First-principles data

When orthorhombic Hf3AlN(001) on top of tetragonal Nb4O5(201) is calculated with r²SCAN+rVV10, the work of separation is 3.13 J/m², the shortest distance across is 1.82 Å and the contact potential is 0.358 eV. When tetragonal W5Si3(110) on top of orthorhombic Sc2Te3(001) is calculated with r²SCAN+rVV10, the shortest distance across is 2.76 Å and the interface dipole is 0.219 eV. We ran r²SCAN+rVV10 on 1L-MoSSe (Se side down) supported on Y(0001) and found that its unrelaxed work of separation is 1.62 J/m², its spacing is 2.46 Å, its work function of the contact is 3.33 eV and its change of vacuum level on adding the sheet is 1.67 eV. When monolayer WSi2N4 stacked on monolayer PbFI is calculated with r²SCAN+rVV10, the binding energy is 14.3 meV/Å², the spacing is 3.56 Å and the interface dipole is -0.00578 eV. When orthorhombic Bi2S3(100) on top of tetragonal LaOF(100) is calculated with r²SCAN+rVV10, the work of separation is 0.584 J/m², the shortest distance across is 2.31 Å and the interface dipole is 1.33 eV. We ran r²SCAN+rVV10 on cubic Si(110) on top of tetragonal CuAlSe2(110) and found that its work of separation is 1.90 J/m², its shortest distance across is 2.24 Å and its interface dipole is 0.323 eV. When the interface between Ru(0001) and Y2SiO5(001) is calculated with r²SCAN+rVV10, the spacing is 1.62 Å. We ran r²SCAN+rVV10 with HSE06 band edges on a rutile RuO2(100)/cubic ZnS(110) stack (remark: this method failed a lab check: a barrier's change between two metals on one substrate) and found that its electron barrier is 2.22 eV and its hole barrier is 1.19 eV.